First-principles data

Q: What does rev-vdW-DF2 give for Pd_Co in CoAl(110) (Al/Co-terminated, site depth 4.1 Å)?
A: The height of Pd above the clean surface's top atoms is -4.11 Å, the displacement of Pd from the lattice site is 0.03 Å, the distance from Pd to the nearest Al is 2.52 Å, the distance from Pd to the nearest Co is 2.83 Å, the Bader charge of Pd is -2.05 e and the largest displacement of a host atom is 0.11 Å.

Task: estimate the rev-vdW-DF2 result for one palladium atom incorporated on the aluminum sublattice of IrAl at 4.4 Å below the Al/Ir-terminated (110) face.
Answer: height of Pd above the clean surface's top atoms -4.39 Å, displacement of Pd from the lattice site 0.00 Å, distance from Pd to the nearest Ir 2.64 Å, distance from Pd to the nearest Al 2.96 Å, Bader charge of Pd -0.18 e and largest displacement of a host atom 0.10 Å

Task: estimate the rev-vdW-DF2 result for Pd in place of one Al atom in the top plane of the Al-terminated Al3Ta(110) surface.
Answer: height of Pd above the clean surface's top atoms -0.04 Å, displacement of Pd from the lattice site 0.04 Å, distance from Pd to the nearest Al 2.53 Å, distance from Pd to the nearest Ta 2.88 Å, Bader charge of Pd -1.61 e and largest displacement of a host atom 0.12 Å